[r²SCAN] tetragonal BaTiO3 (space group P4mm), Mn on Ba's site (remark: the perfect host is probably unstable at 0 K): nearest-neighbour Mn–O distance, charge state +2 = 1.81 Å, displacement of Mn from the lattice site in charge state +2 = 1.26 Å, nearest-neighbour Mn–O distance, charge state +1 = 1.89 Å, displacement of Mn from the lattice site in charge state +1 = 1.30 Å
[r²SCAN] α-quartz GeO2, Mn substitutional on Ge (Mn_Ge): nearest-neighbour Mn–O distance, charge state -1 = 1.83 Å, displacement of Mn from the lattice site in charge state -1 = 0.21 Å